Simulation summary

Crystal  Symmetry  System  Theory  Remark  E_form [eV]
B6P3AsSb2  Cm  neutral P(B) defect (next to 4 P), 36-atom cell, from the pure elements  HSE06  doubtful: it includes the strain energy of another functional's geometry  3.0
Rh2Pd7  P-31m  neutral Pd-on-Rh antisite, 27-atom cell, Pd-rich  PET-OMAD-S (machine-learned potential)  -  0.1
MgPdGa  P-6m2  neutral Mg-on-Ga antisite, 36-atom cell, from the pure elements  rev-vdW-DF2  doubtful: it includes the strain energy of another functional's geometry  0.5
ZnSc6Sb2  P-62m  neutral Zn(Sb) defect, 27-atom cell, from the pure elements  PET-OMAD-S (machine-learned potential)  -  2.1
AlGa4Zn3Ca2  P-4m2  neutral V(Zn) defect (8-fold site), 30-atom cell, from the pure elements  SevenNet-0 (machine-learned potential)  -  0.6
TaHfS2Te2  P3m1  neutral V(S) defect (next to 3 Ta), 24-atom cell, from the pure elements  HSE06+D3(BJ)  doubtful: it includes the strain energy of another functional's geometry  3.0
ordered PdTe1.25S0.75  P3m1  neutral Te(S) defect (site 3 of 3), 36-atom cell, from the pure elements  rVV10  -  -0.3
La2RhSi3  P6/mmm  neutral Rh vacancy, 24-atom cell, from the pure elements  r2SCAN+SOC  -  2.2
ordered ZrPdCuGa0.5Al0.5  P-4m2  neutral Pd(Ga) defect, 32-atom cell, from the pure elements  PET-OMat-S (machine-learned potential)  -  0.4
Ga7P3AsSb3  P1  neutral V(P) defect (site 1 of 3), 42-atom cell, from the pure elements  r2SCAN+D4  doubtful: it includes the strain energy of another functional's geometry  3.5
Al7P5As2  Cm  neutral P(Al) defect (site 2 of 7), 42-atom cell, from the pure elements  r²SCAN  -  3.3
Al4Ga3CuCa2  P-4m2  neutral V(Ca) defect, 30-atom cell, from the pure elements  PET-MAD-S 1.6 (machine-learned potential)  -  2.7
BiSnAu  F-43m  neutral Bi(Sn) defect, 24-atom cell, from the pure elements  HSE06  doubtful: it includes the strain energy of another functional's geometry  0.0
ZnCu2IrSc4  R-3m  neutral V(Zn) defect, 32-atom cell, from the pure elements  r²SCAN  -  1.4
Al9Cu2Ir  P4/mmm  neutral V(Ir) defect, 48-atom cell, from the pure elements  optB88-vdW  doubtful: it includes the strain energy of another functional's geometry  1.9
ordered Sn0.5Ge0.5Te  Fdd2  neutral Sn(Ge) defect, 32-atom cell, from the pure elements  AM05  doubtful: it includes the strain energy of another functional's geometry  -0.5
HfLi2K2Se4  C2/m  neutral V(K) defect, 27-atom cell, from the pure elements  LDA  doubtful: it includes the strain energy of another functional's geometry  3.4
Mo3Nb2Ti  Cmm2  neutral V(Mo) defect (next to 8 Mo), 24-atom cell, from the pure elements  OFR2  doubtful: it includes the strain energy of another functional's geometry  3.6
InPd9Mg2  P4/mmm  neutral In(Pd) defect (site 4 of 4), 24-atom cell, from the pure elements  HSE06  doubtful: it includes the strain energy of another functional's geometry  -1.2
Sb4Se3  R-3m  neutral H(i) defect, 28-atom cell, Se-rich  r2SCAN+D3(BJ)  -  0.8
GaBaSbF  P4/nmm  neutral N(i) defect, 32-atom cell, from the pure elements  PET-MAD-S 1.6 (machine-learned potential)  -  0.5
KBe4As3  P4/mmm  neutral K vacancy, 32-atom cell, from the pure elements  PET-OMat-S (machine-learned potential)  -  1.6
GaYSr  P4/nmm  neutral V(Sr) defect, 24-atom cell, from the pure elements  MACE-MPA-0 (machine-learned potential)  -  1.8
Sc2NiAl8  P4/mmm  neutral Ni-on-Al antisite (site 3 of 3), 44-atom cell, from the pure elements  HSE06  doubtful: it includes the strain energy of another functional's geometry  -0.1
Al6AgSr  P4/mmm  neutral V(Sr) defect, 32-atom cell, from the pure elements  PET-MAD-S 1.6 (machine-learned potential)  -  3.0
TaTi2Ge2  P4/mbm  neutral V(Ta) defect, 30-atom cell, from the pure elements  MACE-MPA-0 (machine-learned potential)  -  2.6
TlIO3  R3m  neutral Tl vacancy, 45-atom cell, from the pure elements  r2SCAN+rVV10  doubtful: a missing or small moment may come from starting with too little spin, or none  3.1
Pt2Co5Rh  I4/mmm  neutral V(Co) defect (next to 6 Co, 4 Pt and 2 Rh), 32-atom cell, from the pure elements  r²SCAN  doubtful: it includes the strain energy of another functional's geometry  1.3
Pt2YbB  P6222  neutral V(B) defect, 36-atom cell, from the pure elements  HSE06  doubtful: it includes the strain energy of another functional's geometry  1.8
Sc6As3SeS2  C2/m  neutral V(Sc) defect (next to 3 As, 2 S and 1 Se), 36-atom cell, from the pure elements  HSE06  doubtful: it includes the strain energy of another functional's geometry  2.0
NiPd3S4  P42/m  neutral V(S) defect, 32-atom cell, from the pure elements  SevenNet-l3i5 (machine-learned potential)  -  2.0
CuCa4  P-1  neutral V(Ca) defect (7-fold site), 30-atom cell, Cu-rich  r²SCAN  doubtful: a label or description may not fit the structure that was computed  1.3